amorphous InGaZnO4 (cooled at 270 K/ps), O atom (of a hydroxyl; neighbours Ga at 1.87 Å (which has 4 O), In at 2.14 Å (6 O); H at 1.022 Å; 1.02 Å from the defect) at interstitial H (charge +1; as a hydroxyl; nearest metals Ga at 2.3 Å, Zn at 2.5 Å, Zn at 2.7 Å, In at 2.8 Å and In at 3.5 Å), 1 eV broadening, energy scale calibrated to ZnO's measured peak by LAK with a full core hole on r2SCAN geometries (remark: such values missed their lab check; a learned potential made the glass; includes a lasting rearrangement of the glass) → photon energy at which the O K-edge absorption cross section first reaches 0.25 Mb 533.34 eV, centroid energy of the O K-edge absorption spectrum between 528 and 548 eV 539.72 eV, position of the 1st of 4 absorption peaks at the O K edge 534.6 eV, photon energy of O K-edge absorption peak 2 of 4 540.5 eV, energy position of peak 3 of 4 in the O K-edge absorption spectrum 544.1 eV, O K-edge XANES peak energy (peak 4 of 4) 546.7 eV